## Sb10S3 in R-3m, No. 166
r2SCAN+rVV10 results
calculated band gap: 0.00 eV